{"formula": "Y3P2S", "sg": "Immm, #71", "xc": "r²SCAN", "shear modulus [GPa]": 66, "Young's modulus [GPa]": 159}
{"formula": "NaMnCl4", "sg": "C2/c", "xc": "r²SCAN+rVV10", "net magnetic moment [μB/atom]": 0.00}
{"formula": "La4AsS3", "sg": "I4/mmm", "xc": "r²SCAN+rVV10", "shear modulus [GPa]": 45, "Young's modulus [GPa]": 115}
{"formula": "CuAuF5", "sg": "P-1, #2", "xc": "r²SCAN", "bulk modulus [GPa]": 41}
{"formula": "Mg3Nb4O12F2", "sg": "R-3m", "xc": "r²SCAN", "shear modulus [GPa]": 78, "Young's modulus [GPa]": 196}
{"formula": "Ca5Ti2N6", "sg": "C2/c, #15", "xc": "HSE", "volume [Å³/atom]": 16.0}
{"formula": "Dion–Jacobson layered perovskite rubidium calcium tantalate", "xc": "HSE", "calculated band gap [eV]": 3.72}
{"formula": "NaPt3B", "sg": "P6/mmm, #191", "case": "(10-10) facet", "xc": "r²SCAN", "surface energy [J/m2]": 1.55}
{"formula": "LuScN2", "sg": "R-3m, #166", "xc": "r²SCAN", "density [g/cm³]": 8.31, "energy above competing phases [meV/atom]": 25, "cohesive energy [eV/atom]": 6.56}
{"formula": "o-phosphoric anhydride", "observed": "density = 2.7 g/cm³ (orthorhombic); P4O10 (phase not stated): cohesive energy = 1612.8 kcal/mol (298 K, crystalline, thermochemical)", "xc": "r²SCAN", "density [g/cm³]": 2.66, "energy above competing phases [meV/atom]": 7, "cohesive energy [eV/atom]": 5.11}
{"formula": "C14 zirconium dialuminide", "xc": "r²SCAN", "spin polarisation of the current, negative for the minority spin [%]": 0.00, "lowest plasma frequency of any direction [eV]": 1.86, "highest plasma frequency of any direction [eV]": 2.19, "resistivity times mean free path [10⁻¹⁶ Ω m²]": 41.0, "resistivity times mean free path, along the best axis [10⁻¹⁶ Ω m²]": 37.0, "resistivity times mean free path, along the worst axis [10⁻¹⁶ Ω m²]": 43.4}
{"formula": "CuHgTe2", "sg": "I-42d, #122", "case": "(110) facet", "xc": "r²SCAN+rVV10", "surface energy [J/m2]": 0.44}
{"formula": "Ba2HfTiO6", "sg": "P4mm, #99", "xc": "HSE", "volume [Å³/atom]": 13.7}
{"formula": "yttrium digermanate", "sg": "P21/m, #11", "xc": "r²SCAN+rVV10", "shear modulus [GPa]": 53, "Young's modulus [GPa]": 135}
{"formula": "ZrSi29N40", "sg": "Pm, #6", "xc": "HSE", "calculated band gap with spin-orbit coupling [eV]": 4.70}
{"formula": "Ti2TlC", "sg": "P63/mmc, #194", "case": "(10-10) facet", "xc": "r²SCAN", "surface energy [J/m2]": 1.80}
{"formula": "HfZr4N5", "sg": "I4/m, #87", "xc": "r²SCAN", "bulk modulus [GPa]": 267}
{"formula": "TcZn15Sn16As24N8", "sg": "P1, #1", "xc": "HSE", "calculated band gap [eV]": 0.00}
{"formula": "ZrSnO4", "sg": "Cmmm, #65", "case": "start: r²SCAN", "xc": "G₀W₀@r²SCAN", "least direct gap by G0W0 from r2SCAN [eV]": 4.36, "excess of the least direct gap over the band gap by G0W0 from r2SCAN [eV]": 0.00}
{"formula": "C15 CaAl2", "sg": "Fd-3m", "xc": "r²SCAN", "net magnetic moment [μB/atom]": 0.00}
{"formula": "molybdenum(III) chloride", "sg": "P-31c, #163", "xc": "r²SCAN+U+rVV10", "bulk modulus [GPa]": 19}
{"formula": "HfTa3Si2", "sg": "Fmm2, #42", "xc": "r²SCAN", "calculated band gap [eV]": 0.00}
{"formula": "CdIn4As4Se", "sg": "R3m", "case": "interstitial Pd", "xc": "the study of a defect (r²SCAN+rVV10, against HSE06's band edges)", "defect's formation energy in mid-gap, under the growth that favours it [eV]": 1.39, "interstitial's formation energy in mid-gap, from its element [eV]": 0.73}
{"formula": "Ti6SiC4", "sg": "Cmcm, #63", "xc": "r²SCAN", "formation energy [eV/atom]": -0.95}